- reaction Mo(cyclo[CCHCHCHCH])* → Mo* + cyclo[CCHCHCHCH]* on Mo/Si-terminated tetragonal MoSi2(110): rev-vdW-DF2 (remark: this method puts whole depositions too far uphill) reaction energy for separately adsorbed reactants and products 1.36 eV
- Ge(110) with a monolayer of H (one on each outermost Ge atom), etch step (*Ge)(*GeH)GeBr2 + HBr(g) → (*Ge)GeBr3 + *GeH2 (HBr breaking the Ge-Ge chain bond; once the site has reacted with 1 HBr), lateral cell size: 1.36 nm²: rev-vdW-DF2//r2SCAN+rVV10 (remark: not checked against measurements; other bonds change too) E_rxn (product minus isolated reactants) -0.38 eV
- F-terminated rutile TiO2(110) with terminal and bridging fluorine densities of 5.2 and 5.2 nm⁻², respectively, etch step *TiF + *O + HF(g) + H2O(g) → *TiF-F + *O-H + H2O(g) (HF splitting its H-F bond over TiF and O, with H2O as the proton's relay), in-plane supercell area: 1.15 nm2: RPBE//r2SCAN+rVV10 (remark: not checked against measurements; an adsorbed atom ends beneath the surface; other bonds change too; sensitive to the slab's thickness; the surface is metastable, as it has a lower form) ΔE_rxn (separated reactants → separated products, most favourable site found) 0.00 eV
- reaction N2H4* → 2 NH2* on Ru(0001) precovered with 2.9 tmm per nm², 1.02 nm² cell, tmm: trimethylenemethane: r2SCAN+rVV10//rev-vdW-DF2 (remark: not checked against measurements) reaction energy for separately adsorbed reactants and products -1.81 eV
- scission of surface-bound IrO(CH2CHCHCH2) into surface-bound IrO and CH2CHCHCH2 on Ir(100): rev-vdW-DF2 (remark: this method puts whole depositions too far uphill) reaction energy for separately adsorbed reactants and products -1.10 eV
- reaction Hf(CH3O)(MeCp)2(CH2)* → Hf(CH3O)(MeCp)2* + CH2* on Hf/N-terminated HfN(100): rev-vdW-DF2 (remark: this method puts whole depositions too far uphill) reaction energy for separately adsorbed reactants and products 0.49 eV
- the reaction Pt(acac)2* + H* → Pt(acac)* + Hacac* on Pt(111), Hacac: acetylacetone (enol), acac: acetylacetonate: rev-vdW-DF2 (remark: this method puts whole depositions too far uphill) reaction energy for separately adsorbed reactants and products 0.18 eV
- hydrogenated a-Si containing 10 atomic percent hydrogen (represented by H12Si108), reaction Si-H + NH3 → Si-NH2 + H2 of one molecule with one Si-H bond, one 1.51 Å bond picked to give a low product, attacked Si with 1 H + 3 Si and leaving H with 1 Si: r2SCAN on r2SCAN+rVV10 geometries (remark: the same calculation in r2SCAN+rVV10 missed its lab check on reaction energies; a learned potential made the glass; some cells of the glass have a lower form) net reaction energy (zero at infinitely separated molecule and glass, byproduct evolved as free gas, exothermic negative) -0.36 eV
- formation of adsorbed cyclopentadiene and H* from cyclo[CH2CH2CHCHCH]* on Rh(100): rev-vdW-DF2 (remark: not checked against measurements) reaction energy for separately adsorbed reactants and products -0.53 eV
- amorphous HfSiO4 network, reaction Si-O + CH3OH → Si-OCH3 + H-O of one molecule with one Si-O bond, 3-bond average, typical sites: PBE0-D3(BJ) on r2SCAN+rVV10 geometries (remark: the same calculation in r2SCAN+rVV10 missed its lab check on reaction energies; a learned potential made the glass; the search is unsure in glasses with a metal; at some sites the attacked bond doesn't fully break) reaction energy ΔE referenced to the isolated molecule and the bare glass, negative if favorable 0.80 eV
- fluorinated bixbyite Y2O3(111), with 3.1 F per nm², ligand transfer F* + TiCl4 → Cl* + TiFCl3, which hands Cl to a top Y atom (originally bonded to 3 O and 3 F), 1.94 nm² cell: ωB97M-V//r2SCAN+rVV10 (remark: not checked against measurements; the ligand ends on another atom) energy of the separated products relative to the separated reactants -0.68 eV
- (101) surface of α-cristobalite SiO2 with 4.9 Q³ silanols per nm², reaction O-H* + O-Ta(NMe2)4* → (O)2Ta(NMe2)3* + HNMe2 (later ligand exchange; following O-H* + Ta(NMe2)5 → O-Ta(NMe2)4* + HNMe2; the grafted Ta is bonded to one O of the surface), computational cell spanning 1.63 nm^2: r2SCAN+rVV10 (remark: not checked against measurements) E(separated products) − E(initial state) -0.23 eV, ΔE (reaction, separated products, best site found) -0.31 eV, reaction energy with the products still adsorbed -0.78 eV, ΔE_des (gaseous product) 0.55 eV
- decomposition of adsorbed SiClN(CH3)2 to adsorbed N(CH3)2 and adsorbed SiCl on Co/Si-terminated CoSi2(110): optB88-vdW//rev-vdW-DF2 (remark: not checked against measurements) reaction energy for separately adsorbed reactants and products -0.54 eV
- the reaction CH3CHCH2* → CH2CHCH2* + H* on Al/Cu-terminated θ-CuAl2(101): RPBE//rev-vdW-DF2 (remark: not checked against measurements; the surface itself rearranges) reaction energy for separately adsorbed reactants and products 0.01 eV
- Mo(NH3)Br_ads → MoBr_ads + NH3_ads on Mo2N(001) (β phase, Mo/N surface termination): RPBE//rev-vdW-DF2 (remark: this method puts whole depositions too far uphill; the program warned about an electronic state) reaction energy for separately adsorbed reactants and products -0.12 eV
- β-Si3N4(0001) surface with 6.0 NH2/nm² and 6.0 NH/nm², reaction N-SiH(NMe2)2* + N → N-Si(NMe2)2* + NH (hydrogen abstraction by a radical; following N-H* + SiH(NMe2)3 → N-SiH(NMe2)2* + HNMe2; the grafted Si is bonded to one NH of the surface), computational cell spanning 1.50 nm^2: r2SCAN+rVV10 (remark: not checked against measurements) E_rxn (non-interacting reactants to non-interacting products) 0.43 eV, ΔE_rxn (separated reactants → separated products, best site found) 0.37 eV, energy of the adsorbed products relative to the separated reactants, prior to desorption 0.19 eV, ΔE_des (gaseous product) 0.24 eV
- the reaction Mo(cyclo[CCHCHCHCH])* → Mo* + cyclo[CCHCHCHCH]* on Si-terminated Mo5Si3(110): RPBE//rev-vdW-DF2 (remark: this method puts whole depositions too far uphill) reaction energy for separately adsorbed reactants and products 1.47 eV
- CH3NC(CH3)NCH2 loss from adsorbed Cu(CH3NC(CH3)NCH2) to give Cu* + CH3NC(CH3)NCH2* on Al/Cu-terminated η2-CuAl(001) (b < c < a setting): r2SCAN+rVV10//rev-vdW-DF2 (remark: this method puts whole depositions too far uphill) reaction energy for separately adsorbed reactants and products 0.12 eV
- otherwise unpassivated AlSb(110) surface, reaction Cl* + H* → HCl(g) (recombinative desorption) at two bonded surface atoms (Al-Cl and Sb-H), 1.61 nm² simulation cell: rev-vdW-DF2//r2SCAN+rVV10 (remark: not checked against measurements) ΔE to the non-interacting products (reaction energy) 1.51 eV, ΔE_rxn (adsorbed products, before desorption) 1.21 eV, energy required to desorb the gaseous product 0.30 eV
- hydroxylated cubic bixbyite In2O3(111) with 3.4 bridging OH groups per nm², reaction O-H* + O-In(acac)2* → (O)2In(acac)* + Hacac (later ligand exchange; following O-H* + In(acac)3 → O-In(acac)2* + Hacac; the grafted In is bonded to one O and one OH of the surface), 1.78 nm² simulation cell: ωB97M-V//r2SCAN+rVV10 (remark: not checked against measurements; may be largely strain) ΔE to the non-interacting products (reaction energy) 2.69 eV, ΔE_rxn (adsorbed products, before desorption) 1.57 eV, energy required to desorb the gaseous product 1.13 eV
- reaction Si2H6* → 2 SiH3* on Co/Si-terminated CoSi(100) precovered with 8.5 Cl per nm², periodic surface cell of 1.17 square nanometres: rev-vdW-DF2 (remark: not checked against measurements; the surface itself rearranges; it may split as it lands) reaction energy for separately adsorbed reactants and products 0.27 eV
- Si(100)-(2×1), with one F on each dimer atom, etch step (*O)(*Si)(*SiF)SiF + F2(g) → (*O)(*Si)SiF2 + *SiF2 (F2 breaking the Si-Si dimer bond; O inserted in one of its back bonds), 1.18 nm² cell: RPBE//r2SCAN+rVV10 (remark: not checked against measurements) E_rxn (product minus isolated reactants) -7.66 eV
- the reaction SiHCl3* → SiHCl2* + Cl* on Si-terminated IrSi(011) (axes b < a < c) precovered with 5.1 F per nm², 1.57 nm² cell: optB88-vdW//rev-vdW-DF2 (remark: not checked against measurements) reaction energy for separately adsorbed reactants and products -0.54 eV
- elementary step CH3Br* → CH3* + Br* on D0₂₃-type ZrAl3(110) with Al termination: RPBE//rev-vdW-DF2 (remark: not checked against measurements) reaction energy for separately adsorbed reactants and products -1.92 eV